Computed values

- Hg2CuTi-type Mn2CoGe: SOGGA (remark: doubtful) density of states within about 0.4 eV of the Fermi energy 0.781 states/eV per atom, spin polarization around the Fermi energy 64.86 %, maximum spin magnetic moment on a single atom 2.659 μB
- RuPtNiAl3 [P4mm], neutral Ni vacancy, 24-atom cell: r²SCAN density of states within about 0.4 eV of the Fermi energy 0.310 states/eV per atom
- MnIrPt2 [P4/mmm]: WC density of states within about 0.4 eV of the Fermi energy 0.907 states/eV per atom, maximum spin magnetic moment on a single atom 3.469 μB
- CsCl-type RhIn [Pm-3m], Ni substituting for Rh, 25% Ni: MS2 density of states within about 0.4 eV of the Fermi energy 0.558 states/eV per atom